Computed values

formula & space group & method & largest local magnetic moment (spin contribution) [μ_B] \\
\hline
triclinic HgV$_2$P$_4$O$_{14}$ & P-1 & AM05 & 1.474 \\